DFT results

BaMnAs2O8 (C2/m) was studied in r2SCAN+rVV10 (remark: not the ground state), where its largest local spin magnetic moment μ_spin equals 2.587 μ_B. V2Pd3 (I4/mmm) was studied in AM05, where its electronic density of states near the Fermi level (within about 0.4 eV) equals 1.005 states/eV per atom.